Simulation summary

Cr3MoRh4(100) (No. 139), 9.3 Å film; DFT (PBEsol) (remark: not the ground state; doubtful); electronic density of states near the Fermi level (within about 0.2 eV) 1.186 states/eV per atom; degree of spin polarisation around EF 10.24 %; largest on-site spin moment 2.991 μB
AuMgSr2, slab cut parallel to the (110) plane, about 8 Å thick (on the ordered crystal's own axes); v2-sregTM (remark: doubtful); electronic density of states near the Fermi level (within about 0.2 eV) 0.945 states/eV per atom
Cr3N2 (No. 167); hybrid DFT (HSE06); electronic density of states near the Fermi level (within about 0.2 eV) 0.548 states/eV per atom
ScTi3(001) (No. 63), 4.7 Å film; DFT (r2SCAN); electronic density of states near the Fermi level (within about 0.2 eV) 1.469 states/eV per atom
Al3V2(001) (No. 213), 8.3 Å film; DFT (r2SCAN); electronic density of states near the Fermi level (within about 0.2 eV) 0.815 states/eV per atom
C3Hf2V(110) (No. 139), 6.7 Å film; rev-vdW-DF2; electronic density of states near the Fermi level (within about 0.2 eV) 0.344 states/eV per atom
Cu2MnNi(100) (No. 139), 7.0 Å film; hybrid DFT (HSE06); electronic density of states near the Fermi level (within about 0.2 eV) 0.251 states/eV per atom; degree of spin polarisation around EF -11.72 %; largest on-site spin moment 4.277 μB
GaIn4SeTe4(100) (No. 44), 8.5 Å film; hybrid DFT (HSE06); electronic density of states near the Fermi level (within about 0.2 eV) 0.358 states/eV per atom
Al2C2Ta3Zr(11-20) (No. 156), 4.7 Å film; DFT (PBEsol); electronic density of states near the Fermi level (within about 0.2 eV) 0.671 states/eV per atom
AgIn, slab cut parallel to the (100) plane, about 13 Å thick (on the ordered crystal's own axes), with Bi for the outermost In; DFT (LDA); electronic density of states near the Fermi level (within about 0.2 eV) 0.350 states/eV per atom
Cu2SnTe3 (Imm2), (010) surface, 12.9 Å film; WC; electronic density of states near the Fermi level (within about 0.2 eV) 0.103 states/eV per atom
Ag3GaSr (No. 107); r²SCAN+SOC; electronic density of states near the Fermi level (within about 0.2 eV) 0.447 states/eV per atom
Hf3P (Cmcm); WC; electronic density of states near the Fermi level (within about 0.2 eV) 0.640 states/eV per atom
AuPt2Y3Zn3 (No. 189); DFT (PBEsol); electronic density of states near the Fermi level (within about 0.2 eV) 0.668 states/eV per atom; Hill shear modulus 37.03 GPa; isotropic Young's modulus in the Voigt–Reuss–Hill (VRH) scheme 99.82 GPa; elastic stiffness c11 157.4 GPa; elastic stiffness c12 81.23 GPa; elastic stiffness c13 93.52 GPa
CGaNb2(11-20) (No. 166), 6.2 Å film; DFT (PBEsol); electronic density of states near the Fermi level (within about 0.2 eV) 0.647 states/eV per atom
Ca5Mg4Y(110) (No. 123), 8.2 Å film; HSEsol (remark: doubtful); electronic density of states near the Fermi level (within about 0.2 eV) 0.808 states/eV per atom